Computed values

[ωB97M-V/SMD//B3LYP-D4] Zr(OH)F2-OZr(OH)3 cluster model of ZrO2 at the second transition state of Zr–O cleavage by F⁻(aq), 3 further explicit waters, etchant at 1 mol/L, a path on which the metal first binds the new group; at this point: H transfer: Zr–O(leaving group) Wiberg bond index = 0.69, IAO partial charge of the central Zr = 1.81 e, IAO partial charge of the leaving oxygen atom = -0.88 e
[HSE06-D3(BJ)//r²SCAN+rVV10] (100) germanium with a 2×1 dimer reconstruction and every dimer atom singly Br-terminated, etch step H(g) → H (on the site's neighbour Ge), with the surface's Ge-Ge parted (the first reaction of H• near the Ge-Ge back bond of (*Ge)2(*GeBr)GeBr), 1.28 nm² slab model (remark: this method missed its lab check on barriers; a lower path may exist; another bond may react more easily; semilocal DFT tends to lower or remove radicals' barriers; the saddle may be that of another motion): intrinsic activation barrier (referenced to the adsorbed reactants) = 0.05 eV, TS energy relative to isolated reactants = 0.02 eV, reverse activation barrier = 0.98 eV, largest energy rise from any state to a later one on the reaction profile (overall barrier) = 0.05 eV
[PBE0-D3(BJ)/SMD//B3LYP-D4] the aqueous oxidation of the Si-Si bond of SiH2F-SiH3 (a cluster model of silicon) by H2O2 with F⁻, 3 further explicit waters, etchant at 1 mol/L, its parts already together, multistep oxidation (remark: this method missed its lab check): ΔG of the reactant complex vs. separated reactants (25 °C) = 14.3 kJ/mol, ΔGIM relative to the sum of the isolated reactants (adduct intermediate, T = 25 °C) = 14.0 kJ/mol, ΔG(isolated reactants → TS2) at 25 °C (Si-O formation, Si-Si and O-O cleavage and 2 H transfers in TS2) = 40.1 kJ/mol, Gibbs free energy of the product complex relative to the separated reactants at 25 °C = -517.2 kJ/mol
[ωB97M-V/SMD//B3LYP-D4] the aqueous cleavage of the Si-O bond of SiF3-OGa(OH)2(H2O) (a cluster model of a silicate of Ga) by HF2⁻, 3 further explicit waters, etchant at 1 mol/L, associative path (remark: this method missed its lab check; the metal has fewer neighbors than in many solids, so may react far more easily than its film; the metal may hold too few waters; forms with a further bridge, which can be much lower, were left out): contribution of the gas-phase electronic energy to Δ‡G at T = 25 °C = -3.7 kJ/mol, implicit solvation term in ΔG‡ (25 °C) = 61.2 kJ/mol, ZPE contribution to ΔG‡ at 25 °C = -5.2 kJ/mol, thermal correction to ΔH‡ at 25 °C (ZPE not included) = 2.1 kJ/mol, entropic contribution (−TΔS‡) to the Gibbs free energy of activation at 25 °C = -5.4 kJ/mol
[HISS] anatase TiO2 (I41/amd), Mg on Ti's site, net spin 1 μB at charge -1 and 0 μB at charge -2 (remark: one charge is never the lowest (negative U); the carrier changes its orbital on the way; such barriers missed their lab check, and real ones can be far lower): classical electron capture barrier at charge -1 from the configuration coordinate diagram = 0.21 eV, Eb (Marcus), electron capture, q = -1 = 0.21 eV
[optB88-vdW//rev-vdW-DF2] surface reaction CHCCCO_ads → CHCC_ads + CO_ads over Ir(100) (remark: not checked against measurements): reaction energy for separately adsorbed reactants and products = -0.72 eV
[rev-vdW-DF2] clean Mo(110), band of the Zn-C stretch of CH2 bonded to C and Zn (one mode per cell) at the reacting site after the step ZnEt2 → ZnEt* + Et*, A_cell = 1.1 nm² (remark: such values missed their lab check in r2SCAN+rVV10; the product may have lower forms): harmonic frequency = 483 cm^-1
[r²SCAN+rVV10] rocksalt-structured Zn0.67Mg0.33O with substitutional Ga (4.17% of cation sites) and charge-compensating cation vacancies (2.08% of cation sites), zero external stress, random alloy modelled by one Zn29Mg16Ga2O48 SQS: effective coordination number of Zn = 5.9, mean bond length at Zn sites = 2.121 Å, effective coordination number of Mg = 5.9, mean bond length at Mg sites = 2.100 Å, effective coordination number of Ga = 5.8, mean bond length at Ga sites = 2.007 Å